First-principles data

formula; space group; functional; b-axis hole mass m_h,b [m_e]; hole effective mass at 2 degrees from the crystallographic a direction [m_e]
Ca3Cu2Br8; C2/m, #12; r²SCAN+rVV10; 13; 20